| Formula | Space group | Case | Theory | Remark | Result |
|---|---|---|---|---|---|
| extra Pt atom in OSG (SiCOH) in which one quarter of the bridges are CH2 | - | charge +1, mean over cells' lowest sites | r²SCAN | this method missed its lab check; the glass is a bond-switching model | nearest-neighbour distance from Pt 1.92 Å |
| Ge | Fd-3m | Pt on Ge's site at the Lomer edge dislocation, Burgers vector 1/2⟨110⟩, line along ⟨110⟩, glide plane (001), core structure: 5/7 ring, one defect per 16.1 Å of line | r²SCAN | the crystal between the cell's cores is strongly sheared | nearest-neighbour distance of Pt in the bulk, charge state 0 2.40 Å; Löwdin charge of Pt in the bulk, charge state 0 0.40 e; relaxation volume Ω_rel in the bulk for charge state 0 -1.4 Å^3 |
| aluminum | Fm-3m | Pt on Al's site at the 1/2⟨110⟩ 60° dislocation, Burgers vector 1/2⟨110⟩, line along ⟨110⟩, glide plane (111), one defect per 8.5 Å of line | PBEsol | - | distance between Pt and its closest neighboring atom in the bulk 2.79 Å; Löwdin charge of Pt in the bulk 0.47 e |